DFT results

alpha-LiH$_2$N / r2SCAN+D4 / hole conductivity effective mass (directional harmonic mean) 4.074 m_e
monoclinic ordered Ge$_{0.5}$Si$_{0.5}$O$_2$ (Cm), -3% biaxial strain in the (100) plane, other dimensions held / DFT-PBEsol (remark: doubtful) / hole conductivity effective mass (directional harmonic mean) 4.601 m_e
SnZnO2 (R3m) / DFT-PBE (remark: doubtful) / hole conductivity effective mass (directional harmonic mean) 1.191 m_e
monoclinic ordered Ga$_{0.75}$Al$_{0.25}$N (Pm), -3% biaxial strain in the (001) plane / PBE+D3 / hole conductivity effective mass (directional harmonic mean) 0.568 m_e / energy difference ΔE with respect to the unstrained lattice 24.56 meV atom⁻¹ / average in-plane stress (σ$_{xx}$ + σ$_{yy}$)/2 (tensile > 0) -11.88 GPa
AgAsF4 (Cmmm) / DFT-PBE / hole conductivity effective mass (directional harmonic mean) 0.872 m_e
monoclinic Sc$_4$GeO$_8$ (C2/m) / DFT-PBE (remark: doubtful) / hole conductivity effective mass (directional harmonic mean) 6.830 m_e
rhombohedral Hf$_2$Si$_3$C$_5$ (R3m), +3% biaxial strain in the (0001) plane / SCAN / hole conductivity effective mass (directional harmonic mean) 0.750 m_e
HfZrCl8 (P2), +1% biaxial strain in the (100) plane / PBE+D3(BJ) (remark: doubtful) / hole conductivity effective mass (directional harmonic mean) 2.059 m_e
rhombohedral YGa$_3$O$_6$ (R3) / DFT-PBE (remark: doubtful) / hole conductivity effective mass (directional harmonic mean) 2.873 m_e
Hf$_2$PtS$_5$Se, nanosheet / DFT-PBEsol / hole conductivity effective mass (directional harmonic mean) 0.307 m_e
cubic aluminum fluoride (AlF$_3$) (Pm$\bar{3}$m) / DFT-PBEsol (remark: doubtful) / hole conductivity effective mass (directional harmonic mean) 2.234 m_e
monoclinic Sc$_5$InN$_6$ (P2/m), +2.4% biaxial strain in the (001) plane / WC / hole conductivity effective mass (directional harmonic mean) 0.409 m_e